Simulation summary

formula  symmetry  system  method  result
ZnGdKSe$_{3}$  Cmcm  -  r2SCAN+rVV10  effective mass of holes in the a direction 0.29 m_0; effective mass of holes in the b direction 2.5 m_0; hole eff. mass (c direction) 4.7 m_0
RbAcCr2O8  P-3m1  -  DFT-r2SCAN  energy separation between the two highest valence bands 0.00 eV
C$_{4}$H$_{12}$Cl$_{4}$FeP  P6$_{3}$mc  -  r2SCAN+rVV10  cell volume per atom 13 Å³/atom
ZnSmFrSe$_{3}$  Cmcm  -  r2SCAN+rVV10  cell volume per atom 31 Å³/atom
InCu$_{2}$BaSe$_{4}$  I-42m  -  r2SCAN+rVV10  optical reflectivity R at 450 nm 31 %; optical reflectivity R at 550 nm 26 %; optical reflectivity R at 633 nm 28 %; optical reflectivity R at 650 nm 27 %
Ta5RuRh4  P4/mmm  99Ru Mössbauer spectrum  DFT-r2SCAN  Ru isomer shift δ (vs. Ru metal) 0.10 mm/s; Ru quadrupole coupling constant 0.52 mm/s; electric field gradient (EFG) V$_{zz}$ at ruthenium nuclei 6.72 ×10²¹ V/m²; η$_{Q}$(Ru) 0.00
CoZnCs$_{2}$O$_{4}$  Fddd  -  r2SCAN+U  ⟨μ$_{spin}$(Co)⟩ including induced moments 5 μB
ZnNi$_{4}$La$_{2}$Ge$_{3}$  P-4m2  -  DFT-r2SCAN  real part of the dielectric function at 633 nm -4.4; optical dielectric constant (imaginary part, 633 nm) 16
Mn$_{5}$NbTa$_{4}$  P4/mmm  -  DFT-r2SCAN  density of states at the Fermi level with spin-orbit coupling 0.22 per eV per atom; E$_{coh}$ (SOC) 5.37 eV atom⁻¹
Na2In2(HPO4)4·H2O  P-1  -  r2SCAN+SOC  valence-band spin-splitting energy 0.00 meV; valence-band spin-splitting coefficient α 0.00 eV Å; magnitude of the conduction-band spin splitting 0.00 meV; conduction band spin splitting parameter α$_{c}$ 0.00 eV Å
C$_{20}$H$_{22}$CuN$_{4}$O$_{8}$  P-1  -  DFT-HSE06  largest unsigned sphere-projected magnetic moment among copper sites 0.77 μB
Cr$_{4}$Ti$_{2}$Si$_{3}$C$_{3}$  C2/c  -  DFT-r2SCAN  density of states at the Fermi level 0.46 per eV per atom
Ba4Te3F2  C2/m  -  r2SCAN+SOC  valence-band spin-splitting energy 0.00 meV; valence-band spin-splitting coefficient α 0.00 eV Å; magnitude of the conduction-band spin splitting 0.00 meV; conduction band spin splitting parameter α$_{c}$ 0.00 eV Å
Al$_{2}$Cu$_{15}$La$_{2}$  R-3m  -  DFT-r2SCAN  absorptive part of the interband relative permittivity at 3 eV 9.7; absorptive part of the interband relative permittivity at 5 eV 7.0
YbNi2H6  P6/mmm  -  DFT-r2SCAN  absolute value of the spin moment μ$_{S}$ at the Yb site (SOC included) 0.24 μB
C10H18AgN3O6  P-1  -  r2SCAN+rVV10  average net Bader charge per Ag atom 0.57 e; average net Bader charge per C atom 0.27 e; average net Bader charge per O atom -1.01 e; average net Bader charge per N atom -0.65 e; average net Bader charge per H atom 0.27 e